| Crystal | Space group | Case | Theory | Calculated E$_{g}$ [eV] |
|---|---|---|---|---|
| (10$\bar{1}$0) SiSn surface | P6$_{3}$mc | H-terminated 11.1 Å slab | GLLB-SC | 1.4 |